Calculated properties

HSE06@PBE run on trigonal PbSi5C6 (P3m1) finished: theoretical electronic band gap = 0.9 eV
HSE06@PBE run on CuPt-ordered Ga0.5Al0.5As, biaxially strained by +2.4% in the (0001) plane finished: theoretical electronic band gap = 0.8 eV
DFT (LDA) run on Ga4Se3Te3 (P2/m), on the lattice of Al4Se3Te3 finished: theoretical electronic band gap = 0.0 eV
HSE06@PBE run on BaMgSe2 (R-3m) finished: theoretical electronic band gap = 2.7 eV
WC run on monoclinic ordered Co2Hf0.5Zr0.5Si2 (C2/m), +0.75% uniaxial strain parallel to [001] finished: theoretical electronic band gap = 0.0 eV
HSE06@PBE run on gamma-In2S3 finished: theoretical electronic band gap = 1.3 eV [experiment: In2S3 (γ, P-3m1): optical gap = 1.88 eV (300 K, As-doped, absorption)]
rev-vdW-DF2 run on tetragonal ordered Ge0.5Sn0.5O (P4mm) finished: theoretical electronic band gap = 0.8 eV
HSE06@PBE run on CaSrHf2O6 (P4/mmm), at 5 GPa finished: theoretical electronic band gap = 5.6 eV